Calculated properties

At the transition-state theory on ωB97M-V//r2SCAN+rVV10 level, the reaction [C6H7N]* + HfCl4 → [C6H7N]·HfCl4* at a full inhibitor layer of aniline (bound by aniline → C6H6N* + H*; 1.7 per nm²) on bare amorphous HfO2 surface (1.19 nm² cell, gas at 10 Pa) (remark: not checked against measurements; an unconfirmed saddle; one patch of a glass that a learned potential made; the product can fall back, so it assumes a further step that takes 1 s; with estimated vibrations) shows a log10 of the net rate per site in s⁻¹, ignoring competing reactions (150 °C) of -10.4, a log10 of the net rate per site in s⁻¹, ignoring competing reactions (250 °C) of -8.4 and a log10 of the net rate per site in s⁻¹, ignoring competing reactions (350 °C) of -7.1.

According to rev-vdW-DF2//r2SCAN+rVV10, Mo(CO)6 adsorbed on a full inhibitor layer of isopropanol (bound by iPrOH → C3H7O* + ½ H2; 5.0 per nm²) on clean TiN (100) facet (1.78 nm² cell) (remark: not checked against measurements; its electronic state is in doubt) has a molecular adsorption energy (negative if bound) of -0.32 eV.

According to transition-state theory on r2SCAN+rVV10, the reaction MoO2Br2 → MoO2Br* + Br* at a full inhibitor layer of butanethiol (bound by BuSH → C4H9S* + ½ H2; 6.1 per nm²) on W(110) (clean surface) (1.48 nm² cell, gas at 10 Pa) (remark: not checked against measurements; from a constrained structure, not a true saddle; the adsorbed precursor is ionized, so this holds only at about one per cell; the inhibitors move aside, over an unknown barrier; the top may be a constrained point on the way into the layer; with estimated vibrations) has a log10 of the net rate per site in s⁻¹, ignoring competing reactions (250 °C) of -20.3, a log10 of the net rate per site in s⁻¹, ignoring competing reactions (400 °C) of -16.0 and a log10 of the net rate per site in s⁻¹, ignoring competing reactions (550 °C) of -13.3.

According to transition-state theory on optB88-vdW//r2SCAN+rVV10, the reaction Ru(EtCp)2 → C14H17Ru* + H* (by C-H scission; Ru(EtCp)2 = bis(ethylcyclopentadienyl)ruthenium) at a full inhibitor layer of butylsilane (bound by SiH3(nBu) → SiC4H10* + H2; 6.3 per nm²), less one molecule per cell, on bare Ru(0001) (1.57 nm² cell, gas at 10 Pa) (remark: not checked against measurements; from a constrained structure, not a true saddle; the reference layer relaxed to a lower form; with estimated vibrations) has a Arrhenius activation energy of the reaction from the adsorbed state (250 °C) of 4.59 eV, a log10 of the rate constant of the reaction from the adsorbed state in s⁻¹ (250 °C) of -31.4 and a log10 of the reaction probability per collision (250 °C) of -42.4.